Compound  Space group  Functional  Remark  Result
Ni2Cu2Al  I4/mmm  SevenNet-l3i5 (machine-learned potential)  doubtful: it relaxed to a cell whose proportions differ from the given one's by over 8%  polycrystalline shear modulus in the Voigt-Reuss-Hill approximation 44.49 GPa; Hill Young's modulus EH 121.7 GPa; c11 169.9 GPa; c12 155.6 GPa; c13 137.9 GPa; c33 177.6 GPa
orthorhombic TaMnB4  Pmmm, #47  PET-OMat-S (machine-learned potential)  -  polycrystalline shear modulus in the Voigt-Reuss-Hill approximation 148.6 GPa; Hill Young's modulus EH 374.9 GPa; highest Γ-point phonon frequency of the simulation cell 941.6 cm^-1
Sc2GaN3  I4/mmm  SevenNet-l3i5 (machine-learned potential)  -  polycrystalline shear modulus in the Voigt-Reuss-Hill approximation 119.7 GPa; Hill Young's modulus EH 299.1 GPa; c11 358.7 GPa; c12 85.00 GPa; c13 144.6 GPa; c33 330.0 GPa
cubic Cd2V2O7  Fd-3m, #227  PET-OMat-S+D3(BJ) (machine-learned potential)  -  polycrystalline shear modulus in the Voigt-Reuss-Hill approximation 88.61 GPa; Hill Young's modulus EH 227.0 GPa; c11 278.1 GPa; c12 119.8 GPa; c44 95.55 GPa; Poisson's ratio νH in the Hill approximation 0.281